Calculated properties

Compound	Space group	System	Functional	Average volume per atom [Å³/atom]
SnCd2S2Se	I4mm	-0.75% biaxial strain in the (110) plane	PBEsol	21.7
Ti2CuAl	Pmmm	+3% biaxial strain in the (001) plane	optB88-vdW	15.8